Task: estimate the ωB97X-D3(BJ) result for gaseous AlMe3(SMe2) (name: (dimethyl sulfide)trimethylaluminium).
Answer: Al-C distance (center to ligand) 1.973 Å, Al-S distance 2.469 Å, smallest C-Al-C angle 117 degrees, largest C-Al-C angle 119 degrees, smallest C-Al-S angle 98 degrees and largest C-Al-S angle 102 degrees

Task: estimate the r²SCAN+rVV10 result for the reaction La* + 3 F* + 3 Hhfac(g) → La vacancy + La(hfac)3(g) + 3 HF(g) at a top La atom (originally bonded to 9 F) on (0001) LaF₃ surface (1.33 nm² cell) (remark: this method missed its lab check on which materials etch).
Answer: overall reaction energy per atom removed 5.12 eV

Q: What does rev-vdW-DF2 give for the dissociation of adsorbed Al(CH₃)Br into adsorbed Al(CH₃) and Br on Mo(110)?
A: The Al-Br distance in the transition state (breaking bond) is 3.34 Å, the magnitude of the transition state's imaginary frequency (rigid slab) is 29 cm-1, the net Bader charge on the adsorbate in the transition state is -0.05 e and the zero-point correction to the forward barrier is 0.00 eV.

Task: estimate the PBE0-D3(BJ)//ωB97X-D3(BJ) result for the gas-phase dissociative ionization e⁻ + Si(NH2)(OMe)2 → Si(OMe)2⁺ + NH2 + 2 e⁻ (remark: not checked against measurements).
Answer: thermochemical threshold energy at 0 K 10.95 eV

Task: estimate the PBE0-D3(BJ)//ωB97X-D3(BJ) result for the gas-phase dissociative electron attachment e⁻ + SnEt → Sn⁻ + C2H5 (remark: not checked against measurements).
Answer: thermochemical threshold energy at 0 K 0.75 eV

Task: estimate the ωB97M-V//r²SCAN+rVV10 result for di-sec-butylamine adsorbed on hydroxylated α-Al2O3(0001), with 15.3 bridging OH per nm² (coverage 0.73 per nm², intact) (remark: not checked against measurements).
Answer: adsorption energy (negative if bound) -1.01 eV

Task: estimate the LDA on r²SCAN+rVV10 geometries result for a tetragonal PbTiO₃(001) thin film (space group P4mm) with platinum (001) top and bottom electrodes shorted together (9 cation planes thick, ending in TiO2, fcc Pt strained to fit the film, abrupt single-domain model) (remark: not checked against measurements; the film is so thin that its interfaces distort its middle; a band edge is near the Fermi level in r2SCAN+rVV10, so carriers may spill into the film).
Answer: out-of-plane electric field in the film (negative if it opposes the polarization) -3.7 MV/cm

Q: What does r²SCAN-D4//ωB97X-D3(BJ) give for the gas-phase dissociation Zn(CH2SiMe3)Cl → Zn(CH2SiMe3) + Cl (remark: not checked against measurements)?
A: The bond dissociation energy at 0 K is 4.64 eV.

Q: What does r²SCAN-D4//ωB97X-D3(BJ) give for the gas-phase protolysis MoO2Br2 + HN(CH3)2 → MoO2(N(CH3)2)Br + HBr (remark: the same calculation in ωB97M-V missed its lab check on transition metals' reaction enthalpies)?
A: The reaction enthalpy at 298 K is 12.6 kJ/mol.

Q: What does transition-state theory on rev-vdW-DF2//r²SCAN+rVV10 give for the reaction SiHCl3(g) → SiHCl2* + Cl* (dissociative adsorption) at the two atoms of the upper terrace's last dimer (bare Si and bare Si) on otherwise hydrogen-terminated Si(001) 2x1 surface with rebonded SB-type steps (4.73 nm² cell) (remark: r2SCAN+rVV10 missed its lab check on barriers; a bare dimer is flat rather than buckled in some state)?
A: The log10 of the rate constant of crossing the barrier in s⁻¹ (from the adsorbed state, 800 °C) is 10.6.

Q: What does r²SCAN+rVV10 give for perovskite SrTiO₃ with 2 N substituting for O and 1 O vacancy per 4 formula units (lowest arrangement found, stress-free, space group P1) (remark: not checked against measurements)?
A: The share of O in the valence band edge is 0.56, the share of N in the valence band edge is 0.34, the share of Ti in the valence band edge is 0.06 and the share of Ti in the conduction band edge is 0.94.

Task: estimate the RPBE on r²SCAN geometries result for the recoil ejection of NH from the surface of β-Si3N4(0001) with 6.0 Si-H and 6.0 NH per nm² (kick along the outward normal to the group NH as a whole, which has 2 N-Si bonds to the surface and whose N lies 1.22 Å below the highest atom, 1.50 nm² cell at 0 K) (remark: not checked against measurements).
Answer: frozen-atom removal energy (to take neutral NH far away with every atom frozen) 6.70 eV

Q: What does HSE06 give for a defect pair of copper incorporated on the zinc sublattice and a hydrogen interstitial in wurtzite OZn (P6₃mc, no. 186) (charge +1, spin 1/2, about Cs symmetry)?
A: The net spin on all the Cu atoms is 0.71 electrons, the net spin on all the H atoms is -0.01 electrons, the net spin on all the O atoms is 0.28 electrons and the net spin on all the Zn atoms is 0.01 electrons.

Task: estimate the r²SCAN+rVV10//rev-vdW-DF2 result for COOH* → CO₂* + H* on the Si-terminated tetragonal WSi₂(112) surface (remark: the same calculation in rev-vdW-DF2 missed its lab check).
Answer: activation barrier from the adsorbed reactant 0.20 eV

Q: What does r²SCAN+rVV10 give for the reaction B-N + H2 → B-H + H-N of one molecule with one B-N bond in amorphous SiBCN with 8 at.% H (Si₂₈B₂₄N₅₄C₈H₁₀ model) (at one 1.55 Å bond picked for a low transition state, with the attacked B bonded to 3 N, and the leaving N to 2 B and 1 Si at angles of 105° and 118° to the bond, at the transition state) (remark: the glass is a bond-switching model)?
A: The imaginary wavenumber with the rest of the glass held still is 160 cm-1, the distance from the attacked B to the leaving N is 2.12 Å, the distance from the attacked B to the molecule's attacking H is 1.57 Å, the distance from the molecule's attacking H to the transferred H is 0.79 Å and the distance from the leaving N to the transferred H is 2.10 Å.

Q: What does transition-state theory on r²SCAN+rVV10 give for 1,2,4-triazole adsorbed on a-SiO₂ (4.1 OH/nm²) (1.45 nm² cell, gas at 10 Pa) (remark: not checked against measurements; one patch of a glass that a learned potential made; the slab has a lower form)?
A: The log10 of the equilibrium fractional coverage by the intact molecule, ignoring reactions (250 °C) is -1.7.

Task: estimate the HSE06 + one-dimensional multiphonon theory result for Be on C's site in 4H-SiC (P63mc) (on the quasi-cubic site of C, net spin 1 μB at charge +3 and 0 μB at charge +2) (remark: it has rearranged away from the named sites; the repulsion is overstated; such values missed their lab check badly, and real capture can be far faster).
Answer: direct multiphonon capture cross-section at 300 K (hole capture at charge +2) 2.1e-19 cm², direct multiphonon capture cross-section at 150 K (hole capture at charge +2) 8.2e-21 cm², direct multiphonon capture cross-section at 450 K (hole capture at charge +2) 9.1e-19 cm², direct multiphonon capture coefficient at 300 K (hole capture at charge +2) 1.9e-12 cm³/s and activation energy of the capture cross-section near 300 K (hole capture at charge +2) 0.10 eV

Task: estimate the RPBE ΔSCF on r²SCAN+rVV10 geometries result for a Zr atom (bonded to 4 N, and to Al of the surface) of intact adsorbed Zr(NMe2)4 on bare RuAl(110) surface (coverage 1.00 per nm²) (remark: its lab check passed, but had no case like this; its calibration, in a metal, may not carry over; less sure for a transition metal in a compound).
Answer: core-level Zr 3d5/2 binding energy (from the Fermi level, calibrated to one measured line) 179.91 eV

Q: What does PBE0-D3(BJ)//ωB97X-D3(BJ) give for the reactant complex of the gas-phase ligand exchange WH2Cp2 + Zn(C2H5)2 → WH(C2H5)Cp2 + ZnH(C2H5) (singlet) (remark: not checked against measurements)?
A: The enthalpy at 298 K relative to the separated reactants is -44.0 kJ/mol.

Q: What does HSE06 on r²SCAN geometries give for a Zn atom (neighbours O at 1.91, 1.91, 1.97 and 2.39 Å; nearest metal Ga at 2.84 Å; 2.69 Å from the defect) at an O vacancy (charge +2; the missing O was bonded to 1 In, 1 Ga and 1 Zn; nearest metals In at 2.2 Å, Ga at 2.4 Å, Zn at 2.7 Å, Zn at 2.8 Å and In at 3.2 Å) in amorphous InGaZnO₄ (remark: such values missed their lab check; a learned potential made the glass)?
A: The quadrupole coupling C_Q of ⁶⁷Zn is 40.7 MHz and the field-gradient asymmetry η is 0.56.

Task: estimate the r²SCAN-D4//ωB97X-D3(BJ) result for the gas-phase reaction CoCp(CO) + B(OH)(OSiH3)2 → CoH(OB(OSiH3)2)Cp(CO) (second reactant: a molecular model of boron's hydroxyl; surface modeled: silica) (remark: not checked against measurements).
Answer: activation enthalpy at 298 K (from separated reactants, triplet path) 93.5 kJ/mol

Q: What does HSE06 give for vanadium (V, which isn't a vacancy) on Ga's site in zinc-blende GaAs (F-43m) (net spin 2 μB at charge 0 and 3 μB at charge -1) (remark: such energies were too low in their lab check)?
A: The vertical photoionization energy (electron release from charge -1) is 0.35 eV, the vertical emission energy if radiative (hole capture at charge -1) is 1.00 eV and the vertical photoionization energy (hole release from charge 0) is 1.34 eV.

Q: What does optB88-vdW//r²SCAN+rVV10 give for the reaction [C2H3O2]* + Hf(MeCp)2Me(OMe) → Me* + [C2H3O2]Hf(MeCp)2(OMe)* (Hf(MeCp)2Me(OMe) = methoxo(methyl)bis(methylcyclopentadienyl)hafnium) at a full inhibitor layer of acetic acid (bound by AcOH → C2H3O2* + ½ H2; 6.7 per nm²), less one molecule per cell, on Cu (111), bare (1.48 nm² cell) (remark: not checked against measurements; an unconfirmed saddle)?
A: The transition-state energy (relative to the separated reactants) is 0.50 eV and the activation barrier (from the adsorbed state) is 1.40 eV.

Q: What does harmonic transition-state theory on r²SCAN+rVV10//rev-vdW-DF2 give for c-[C(C(CH₂)₂)CCHC(CH₃)CHCH]* → c-[C(C(CH)(CH₂))CCHC(CH₃)CHCH]* + H* on Ru(10-15) (remark: the same calculation in rev-vdW-DF2 missed its lab check on barriers)?
A: The log10 of the forward rate constant in s⁻¹ (200 °C) is 8.9, the log10 of the forward rate constant in s⁻¹ (300 °C) is 9.7, the log10 of the forward rate constant in s⁻¹ (400 °C) is 10.3 and the log10 of the backward rate constant in s⁻¹ (300 °C, per site at unit coverages) is 5.0.